Computed values

| Compound | Symmetry | Case | Method | Remark | Result |
|---|---|---|---|---|---|
| Al(N(CH3)3) adsorbed on Al-terminated Al3Ta(110) | - | - | RPBE//rev-vdW-DF2 | the same calculation in rev-vdW-DF2 missed its lab check | formation energy referenced to solid Al and gas-phase CH4, NH3 and H2 3.36 eV |
| interstitial oxygen in amorphous indium zinc oxide (In:Zn = 5:1) | - | at a site where it rests at charge 0 as a peroxide ion, with O bonded to In at 2.24 Å, In at 2.26 Å, In at 2.48 Å, and O bonded to Zn at 1.99 Å, In at 2.16 Å, In at 2.47 Å | HSE06 (relaxed in HSE06) | a learned potential made the glass; not checked against measurements, and a related check on crystals missed; the RPA puts such levels lower in energy; one site in one model | transition level ε(0/-2) measured down from the CBM 0.60 eV |
| α-cristobalite SiO2(101) at a hydroxyl coverage of 4.9 nm⁻² (one OH per silanol Si) | - | reaction O-H* + SiH2(NEt2)2 → O-SiH(NEt2)2* + H2 (first ligand exchange), computational cell spanning 1.63 nm^2 | transition-state theory on HSE06-D3(BJ)//r²SCAN+rVV10 | r2SCAN+rVV10 missed its lab check on barriers | log10 of the first-order rate constant in s⁻¹ for barrier crossing from the adsorbed state at 100 °C -6.5; log10 of the first-order rate constant in s⁻¹ for barrier crossing from the adsorbed state at 200 °C -2.6; log10 of the first-order rate constant in s⁻¹ for barrier crossing from the adsorbed state at 300 °C -0.1; log10 of the first-order rate constant in s⁻¹ for barrier crossing from the adsorbed state at 400 °C 1.7 |
| V_O point defect at the 180° DW on (010) in o-Hf0.5Zr0.5O2 (Pca2_1) | - | with the tetragonal pattern reversed and the polar layers in register, which is locally Pbca, cations ordered in planes that alternate along c, at +1% biaxial strain across the polar axis, charge +2, defect at (0.25, 0.25, 0.25) of the non-polar parent's cell, 4-fold O site, one defect per 53 Å² of wall, wall moving with oxygen crossing the cation plane | r²SCAN on r²SCAN+rVV10 geometries | not checked against measurements; uncorrected for its images' field, which can attract the wall | Eb (wall step through the defect, easier direction) 1.284 eV; domain-wall step barrier through the defect, harder direction 1.296 eV; largest overall uphill energy for the domain wall to get past the defect, easier of the two directions 1.284 eV; overall activation energy for the domain wall to cross the defect, harder direction 1.352 eV |
| SiH(ads) on Mo(111) | - | periodic surface cell of 1.2 square nanometres | rev-vdW-DF2 | - | eΦ at an adsorbate coverage of 13.3 per nm² 4.53 eV; average Bader charge per adsorbate at a coverage of 13.3 nm⁻² -0.16 e; eΦ at an adsorbate coverage of 14.1 per nm² 4.41 eV; average Bader charge per adsorbate at a coverage of 14.1 nm⁻² -0.15 e |
| aqueous [Ga(C2H6O2)(H2O)4]³⁺ ion | - | octahedral, singlet, ligand bound by 2 alcohol OH, protonated at coordinated alcohol O ×2; ligand, in any protonation state: ethylene glycol | ωB97M-V/SMD//B3LYP-D4 with no outer waters | - | HOMO level -12.084 eV; LUMO eigenvalue (state may have diffuse character) 0.098 eV; solvation free energy (continuum model) -1921.7 kJ/mol; dipole moment about the center of mass 8.44 D |
| clean Rh(111) surface | - | S atom (bonded to 2 C, and to Rh of the surface) of intact adsorbed thiophene, at a coverage of 1.01/nm² | PBEsol ΔSCF on r²SCAN+rVV10 geometries | not checked against measurements; at best metastable, as a reacted form is lower | core-level S 2p3/2 binding-energy shift (relative to S bonded to 2 C in gaseous thiophene, after adding the adsorbate-free surface's work function) -1.01 eV |
| Si(001)-(2×1):H | - | reaction GaCH3(g) + H* → GaH(CH3)* (insertion in a surface bond) at a surface Ge atom next to Si, computational cell spanning 2.36 nm^2 | HSE06-D3(BJ)//r²SCAN+rVV10 | not checked against measurements | pre-reaction adsorption energy (negative = energetically favorable) -0.80 eV; energy of reaction from isolated reactants to product -1.46 eV |
| Ag_4 on clean Ta-terminated θ-TaN(0001) | - | most stable 3D or vertical isomer | DFT-PBEsol | - | minimum Ag-Ag interatomic distance in the cluster 2.72 Å; minimum distance to surface Ta atoms 2.78 Å; net Bader charge of the cluster -1.14 e; net spin magnetization of the cluster by Hirshfeld partitioning 0.0 μ_B; energy to detach the cluster from the support with its shape held frozen (positive if bound) 8.46 eV |
| aqueous reaction HOOCCOOH + Sn(OH)3(OGa(OH)2(H2O)) → Sn(OH)3(OC(O)(C(O)(OH))) + Ga(OH)3(H2O) | - | solutes in molecular (undissociated) form, 1 M in pure water, implicit solvation only | PBE0-D3(BJ)/SMD//B3LYP-D4 | checked against only a few measurements | ΔG at 25 °C -2.1 kJ/mol |
| Ag | Fm-3m | vanadium (V, which isn't a vacancy) on Ag's site | DFT (r2SCAN) | - | local moment of the impurity atom 2.9 μ_B; defect-induced change in total magnetic moment 3.6 μ_B |
| Ru substituting for Ta in amorphous Cu50Ta50 | - | average over sites | RPBE on r²SCAN geometries | the same calculation in r2SCAN missed its lab check; a learned potential made the glass; only 2 sites gave a value; sites were chosen for an easy hop of the host's atom | ΔQ relative to Ta self-diffusion (ΔEm − Eb, vacancy mechanism, Eb > 0 for attraction) 0.85 eV |
| the reaction H2O* + F* → HF* + OH* on W(110) | - | - | RPBE//rev-vdW-DF2 | a lower minimum lies just before the saddle | ETS − EIS, with the reactants adsorbed separately as the initial state 0.54 eV |
| ZnInGaO4 | R3m | Ba on Ga's site | r²SCAN with HSE06 band edges | this method missed its lab check on levels | ZPL (e⁻ capture at q = 0) 1.71 eV; Franck–Condon relaxation energy on electron trapping by the 0 charge state 0.99 eV; ⟨ħω⟩ (e⁻ capture, initial q = 0) 43 meV; classical barrier for nonradiative electron capture in the 0 charge state 0.13 eV; emission bandwidth at 300 K for electron capture by a center of charge 0 0.59 eV |
| thermal ALD of Ir on Ir(211) from IrCp(CO)2, then HCOOH | - | doses: 10 Pa for 2 s then 100 Pa for 10 s, with 5 s purges | a mean-field microkinetic model on RPBE//rev-vdW-DF2 (worse than guessing on published processes) | this model missed its lab check; every site acts as a step edge in the model; the precursor already loosens a ligand as it lands; the model has no sink for the precursor's carbon, so any that stays limits growth; no growth of Ir, with solid C favoured; that may be false, as this functional puts deposition too far uphill; not yet steady | net Ir growth per cycle at 100 °C 0.0089 atoms/nm² |
| amorphous Si3N4 surface with 4.3 NH2 nm⁻² and 4.3 NH nm⁻² | - | reaction [C5H7O2]* + HfCp2Cl2 → Cl* + [C5H7O2]Hf(C5H5)2Cl (HfCp2Cl2 = dichlorobis(cyclopentadienyl)hafnium) at a full inhibitor layer of acetylacetone (enol) (bound by Hacac + NH2* → C5H7O2* + NH3; 3.4 per nm²), less one molecule per cell,, 1.16 nm² periodic slab model | rev-vdW-DF2//r²SCAN+rVV10 | not checked against measurements; its edge-sharing tetrahedra may be unusually reactive; one patch of a glass that a learned potential made; the slab has a lower form | overall reaction energy, separated reactants to separated products 0.75 eV |
| fcc Cu(100) substrate with a thin melt-and-quench TaN coating | - | layer areal density 45 atoms/nm², average of 2 samples, 102 Å² in-plane cell | PBEsol + Boltzmann transport | the same calculation in r2SCAN missed its lab check; a learned potential made the layer | non-specularity 1 − p of electron scattering (0 if specular) 1.017; slope of film resistivity versus inverse thickness per surface, thick-film limit 11.67 μΩ cm nm |
| amorphous In-Ga-Zn-O (In:Ga:Zn = 1:2:1) | - | O atom (bonded to 1 In and 2 Ga; 3.99 Å from the defect) at interstitial H (charge -1; as a hydroxyl; nearest metals Ga at 2.3 Å, In at 2.5 Å, Ga at 2.6 Å, In at 2.8 Å and Ga at 2.9 Å) | HSE06 on r²SCAN geometries | such values missed their lab check; a learned potential made the glass; it may ionize in a larger cell; metals trap two of the electrons, and in HSE06 such forms are almost never as stable as charge +1; includes a lasting rearrangement of the glass | ¹⁷O QCC (C_Q) 4.36 MHz |
| gaseous RhCl(OH) | - | name: chloro(hydroxo)rhodium | ωB97M-V//ωB97X-D3(BJ) | - | GS spin multiplicity 4 |
| rock-salt scandium monosulfide | Fm-3m | relaxed using the r2SCAN functional | DFT (r2SCAN) | - | ⟨vF⟩ 7.91 ×10⁵ m/s |
| gaseous ScCl | - | name: scandium monochloride | CCSD(T)//ωB97X-D3(BJ) | not checked against measurements; a ground state's spin is unsure | AIE 6.68 eV; vertical electron affinity 1.03 eV; adiabatic electron affinity 1.16 eV |
| alpha-Al2O3 | R-3c | Cr on Al's site, neutral, 3 unpaired electrons, 1e20 defects/cm³, averaged over directions | PBEsol (partly with r²SCAN force constants) + T-matrix and Boltzmann transport | the same calculation in r2SCAN missed its lab check; leaves out scattering by the defect's spin or reorientation | phononic thermal conductivity kph at 200 K 63.4 W/m-K; phononic thermal conductivity kph at 400 K 24.1 W/m-K; phononic thermal conductivity kph at 600 K 15.4 W/m-K |
| bare TiN(100) | - | surface Ti atom (bonded to 5 N, and to N of the adsorbate; 0.1 Å below the adsorbate-free surface's top heavy atom) beside intact adsorbed NF3, coverage 0.86 per nm² | PBEsol ΔSCF on r²SCAN+rVV10 geometries | its lab check passed, but had no case like this; at best metastable, as a reacted form is lower | Ti 2p3/2 binding energy shift relative to the substrate peak -0.02 eV |
| gas-phase negative ion formation via e⁻ + SnClBr → SnBr⁻ + Cl | - | - | r²SCAN-D4//ωB97X-D3(BJ) | not checked against measurements | minimum energy thermochemically required for the reaction at 0 K 2.43 eV |
| clean Ru(0001) surface | - | C atom (bonded to 3 H and C) of intact adsorbed EtOH, at a coverage of 0.99/nm² | PBEsol ΔSCF on r²SCAN+rVV10 geometries | - | C 1s binding energy (referenced to the Fermi level, calibrated to one measured line) 284.54 eV |
| bare Co(0001) surface | - | ordered monolayer of the carboxylic acid C9H18O2 (R-COOH → RCOO* + ½ H2, R = octyl), molecules packed at 3.81 per nm², 1 to a cell | BEEF-vdW on rev-vdW-DF2 geometries | not checked against measurements; uncertain by about 0.2 μB | Δμ_spin of the ferromagnetic slab (coated − uncoated) 0.0 μB per molecule |
| gaseous SeCl(NCO) | - | name: chloro(isocyanato)selenium | B2GP-PLYP-D3(BJ)//ωB97X-D3(BJ) | not checked against measurements | VIE 9.10 eV; AIE 8.95 eV; vertical electron affinity 0.71 eV; adiabatic electron affinity 2.36 eV; vertical detachment energy of the anion 3.77 eV |
| pair of neutral K and Ba atoms in vacuum | - | for the lowest state found, signed by the polarity of the barium end | scalar-relativistic r²SCAN | - | dipole moment μ at an interatomic distance of 0.6 Å -1.26 D; dipole moment μ at an interatomic distance of 0.7 Å -1.39 D; dipole moment μ at an interatomic distance of 0.8 Å -0.02 D; dipole moment μ at an interatomic distance of 0.9 Å 0.86 D; dipole moment μ at an interatomic distance of 1 Å 2.47 D; dipole moment μ at an interatomic distance of 1.1 Å 3.25 D |
| aqueous ligand substitution [Hf(C2O4)(OH)2(H2O)3] + C2H2O4 → [Hf(C2O4)2(H2O)4] + H2O | - | ligand, in any protonation state: oxalate | LC-ωPBE-D3(BJ)/SMD//B3LYP-D4 with no outer waters | not checked against measurements, and ωB97M-V/SMD's mean absolute error on binding constants is 8.1 log units | logarithmic equilibrium constant log K at 25 °C 11.1 |
| gas-phase dissociative electron attachment e⁻ + LaHEt2 → LaEt2⁻ (rearranged) + H | - | - | CCSD(T)//ωB97X-D3(BJ) | not checked against measurements | minimum energy thermochemically required for the reaction at 0 K 2.17 eV |
| second transition state in the aqueous cleavage of the Si-O bond of Si(OSiH3)2(OH)-OSiH3 (a cluster model of SiO2) by water (helped by F⁻) | - | 3 further explicit waters, etchant at 1 mol/L, associative path; at this point: 2 H transfers | ωB97M-V/SMD//B3LYP-D4 | - | Si-O Wiberg bond order (bond to the leaving group) 0.65; partial charge on the central Si from IAO population analysis 1.86 e; q_IAO(leaving O) -1.01 e |
| Ge(100)-p(2×2) + 4.7 Cl/nm², adsorbed on the bare buckled-dimer surface | - | removal of one surface atom as GeCl2(g), in-plane supercell area: 1.28 nm2 | HSE06//r²SCAN+rVV10 | not checked against measurements; an upper bound | removal energy of the most easily removed site found, with surface species providing any ligands 3.13 eV |